{"formula": "MgVRu2", "sg": "P4/mmm, no. 123", "xc": "DFT (r2SCAN)", "nearest-neighbour bond length d(V–Ru) [Å]": 2.55, "nearest-neighbour bond length d(Mg–Ru) [Å]": 2.72}